Simulation summary

Q: What does PBE give for BeZnO2 in I-42d?
A: The lattice constant a is 4.299 Å, the lattice constant c is 7.995 Å, the density is 4.782 g/cm³, the mean distance to the nearest neighbour is 1.752 Å and the shortest distance between two atoms is 1.671 Å.